First-principles data

crystal & space group & case & theory & lattice constant a [Å] & lattice constant c [Å] & mean distance from the doped site to its 6 nearest neighbours [Å] & change in volume per atom [%] \\
\hline
HfZrTi2N4 & P4mm & Pb substituting for Ti (site 2 of 2), 1 in 8 & r2SCAN meta-GGA & 3.173 & 8.948 & 2.411 & 4.225 \\